DFT results

formula  case  theory  remark  O 1s BE shift from O bonded to C and Si in TEOS vapor [eV]
clean Si(100)-p(2×2) with buckled dimers  O atom (in C2H5O; bonded to C, and to Si of the surface) of reacted Si(OEt)4 (split into C6H15O3Si (on Si) and C2H5O (on Si)), surface concentration Γ = 0.85 nm⁻²  HSE06 ΔSCF on r2SCAN+rVV10 geometries  not checked against measurements; other products may be lower  -0.91